Experiment gives unstrained Nb2O5 (phase not stated) a band gap of 3.48 eV. DFT (LDA) predicts that Nb2O5 [C2/m, monoclinic] (+4.5% shear, axes [001] and [010]) has a calculated bandgap of 2.6 eV.
PBEsol+DMFT gives Ti2Ag5 [I4/mmm] a largest local d moment surviving at long times in the paramagnet of 0.088 Bohr magnetons, a highest instantaneous on-site magnetic moment of the d electrons of 1.669 Bohr magnetons and a mass enhancement m*/m of 1.098.